Computed values

Formula  Symmetry  Theory  Magnetic moment [μB/atom]
CsGaH4  P213  DFT (r2SCAN)  0.0
trigonal Ti4MoSb  P-3m1  DFT (r2SCAN)  0.0